DFT results

PET-OMat-S (machine-learned potential) gives baddeleyite TiO2 (+4.5% shear strain between [100] and [010]) a strain energy of 6.224 meV/atom and a tangential stress of 4.452 GPa.
PBEsol predicts that As1 Cd2 Ge2 P3 (space group C2) (+2% uniaxial strain along [100], other dimensions held) has a strain energy of 3.166 meV/atom and an applied uniaxial stress (σ > 0 for tension) of 2.196 GPa.
PBEsol predicts that I2 O1 Sr2 (space group Ibam) (-1% biaxial strain in the (100) plane) has a strain energy of 0.791 meV/atom and a mean in-plane stress (negative in compression) of -0.417 GPa.
MS1 gives RbPBr6 (space group C2/m) (-1.5% biaxial strain in the (001) plane) a strain energy of 0.781 meV/atom and a mean in-plane stress (negative in compression) of -0.173 GPa.
r²SCAN+rVV10 predicts that Cl4 Ga1 Se1 Ta1 (space group C2) (-2% uniaxial strain along [100]) has a strain energy of 0.727 meV/atom and an applied uniaxial stress (σ > 0 for tension) of -0.439 GPa.
PBEsol predicts that Ag2 Al2 Se3 Te1 (space group C2) (-2% biaxial strain in the (001) plane) has a strain energy of 4.353 meV/atom and a mean in-plane stress (negative in compression) of -1.366 GPa.
PBEsol predicts that FrLuSe2 (space group R-3m) (+1.6% biaxial strain in the (10-10) plane) has a strain energy of 3.997 meV/atom and a mean in-plane stress (negative in compression) of 1.277 GPa.
r²SCAN+D3(BJ) predicts that GaAlAs2 (space group P3m1) (+1% biaxial strain in the (0001) plane) has a strain energy of 2.520 meV/atom and a mean in-plane stress (negative in compression) of 1.741 GPa.
HSE06+D3(BJ) predicts that HfZrPtSe6 (space group P3m1) (+3.38% shear strain between [11-20] and [1-100]) has a strain energy of 4.622 meV/atom and a tangential stress of 1.922 GPa.
r2SCAN gives InAl6N7 (space group R3m) (+1% uniaxial strain along [0001], other dimensions held) a strain energy of 1.525 meV/atom and an applied uniaxial stress (σ > 0 for tension) of 4.377 GPa.
PET-OMAD-S (machine-learned potential) predicts that MgAl2O4 spinel (-1% biaxial strain in the (110) plane) has a strain energy of 2.293 meV/atom and a mean in-plane stress (negative in compression) of -3.854 GPa.
TM gives Mg3 Se5 Zn2 (space group I-4m2) (+1% uniaxial strain along [110]) a strain energy of 0.214 meV/atom and an applied uniaxial stress (σ > 0 for tension) of 0.301 GPa.
r2SCAN gives Al2 N3 Sc1 (space group I-4m2) (-0.75% uniaxial strain along [100]) a strain energy of 0.587 meV/atom and an applied uniaxial stress (σ > 0 for tension) of -1.959 GPa.
r2SCAN predicts that Ba3 Lu4 O9 (space group R32) (+3.6% shear strain between [11-20] and [1-100]) has a strain energy of 4.061 meV/atom and a tangential stress of 2.238 GPa.
CHGNet 0.3.0 (machine-learned potential) predicts that Fe5 Ga2 Ni1 (space group I4/mmm) (-3% biaxial strain in the (100) plane, other dimensions held) has a strain energy of 17.82 meV/atom and a mean in-plane stress (negative in compression) of -8.405 GPa.
HSE06 predicts that PtMn (space group P4/mmm) (+1.6% uniaxial strain along [001], other dimensions held) has a strain energy of 2.655 meV/atom and an applied uniaxial stress (σ > 0 for tension) of 3.537 GPa.